DFT results

| Formula | Space group | Functional | Result |
|---|---|---|---|
| CsGaUBr$_6$ | P$\bar{3}$1c | r2SCAN+U | site moments (U) 1.98 μB |
| AgBi6O4(PO4)4 | P-1 | r2SCAN | site moments (Ag) 0.47 μB |
| PuGeF$_7$ | P2$_1$ | r2SCAN+U | site moments (Pu) 4.39 μB |
| lithium gadolinium tungstate | P$\bar{1}$ | r2SCAN | site moments (Gd) 6.88 μB |
| Ce$_2$Fe$_{12}$Co$_5$ | R$\bar{3}$m | r2SCAN | site moments (Ce) -1.06 μB |
| PdHBr$_4$ | C2/c | r2SCAN+rVV10 | site moments (Pd) 0.54 μB |
| LaNi2Rh | R-3m | r2SCAN | site moments (Ni) 0.41 μB |
| NaZr$_2$TiF$_{11}$ | C2/m | r2SCAN+U | site moments (Ti) 1.38 μB |
| Cs$_3$NaCr$_2$Cl$_9$ | P$\bar{3}$m1 | r2SCAN+U+rVV10 | site moments (Cr) 3.12 μB |
| Zr$_3$PdAl$_3$Ge$_2$ | P$\bar{6}$2m | r2SCAN | site moments (Zr) 0.13 μB |
| Fe$_2$Co$_2$Ni$_2$GaAl | P$\bar{4}$m2 | r2SCAN | site moments (Co) 1.73 μB; site moments (Ni) 0.70 μB; site moments (Al) -0.03 μB |
| ZrNiCuAl | P63mc | r2SCAN | site moments (Ni) 0.11 μB |
| C4H6CuN8 | P21/c | r2SCAN+rVV10 | site moments (Cu) 0.67 μB |
| VCo$_2$Ni$_2$ | C2/m | r2SCAN | site moments (V) -0.63 μB; site moments (Co) 1.74 μB; site moments (Ni) 0.53 μB |
| CuMnSe$_2$ | P$\bar{4}$2m | r2SCAN | site moments (Mn) 3.99 μB; site moments (Se) -0.09 μB |
| MoMnCo$_{21}$B$_6$ | F$\bar{4}$3m | r2SCAN | site moments (Mo) -0.06 μB; site moments (Mn) 3.51 μB; site moments (B) -0.09 μB |
| La$_{11}$Zn$_4$In$_9$ | Cmmm | r2SCAN | site moments (Zn) 0.05 μB |
| BiMg$_2$CrO$_6$ | Cmcm | r2SCAN+U | site moments (Cr) 0.77 μB |
| Fr$_3$EuF$_6$ | R$\bar{3}$m | r2SCAN | site moments (Eu) 5.88 μB |
| MnCoSb | P4/nmm | r2SCAN | site moments (Mn) 3.81 μB; site moments (Co) 1.25 μB; site moments (Sb) -0.04 μB |
| La$_4$Mg | I4/mmm | r2SCAN | site moments (Mg) -0.12 μB |
| Ba$_3$ZrRu$_2$O$_9$ | P6$_3$/mmc | r2SCAN | site moments (Ru) 0.52 μB |
| NbCr$_3$Ga$_2$C$_2$ | P3m1 | r2SCAN | site moments (Nb) -0.09 μB |
| ZrTiAuIn | P4mm | r2SCAN | site moments (Zr) -0.07 μB; site moments (Ti) 0.77 μB |
| Cs$_2$CuAmCl$_6$ | Fm$\bar{3}$m | r2SCAN+rVV10 | site moments (Cu) -0.21 μB; site moments (Am) 5.94 μB |
| FePd$_9$Ag$_2$ | P4/mmm | r2SCAN | site moments (Fe) 3.58 μB |
| PaSe$_2$S | P2$_1$/m | r2SCAN+rVV10 | site moments (Pa) 0.25 μB |
| Ba$_4$AgZn | P4/mmm | r2SCAN+rVV10 | site moments (Ag) 0.05 μB; site moments (Zn) 0.07 μB |
| NiGaTe2 | I-42d | r2SCAN+rVV10 | site moments (Ni) 0.37 μB |
| TaCoAl | P$\bar{6}$2m | r2SCAN | site moments (Ta) 0.05 μB |
| Sc$_2$WCo$_5$B$_2$ | P4/mbm | r2SCAN | site moments (Sc) -0.19 μB; site moments (W) 0.19 μB; site moments (B) -0.05 μB |
| Y$_3$VO$_5$(OH)$_3$ | P2$_1$/m | r2SCAN+U | site moments (V) 0.72 μB |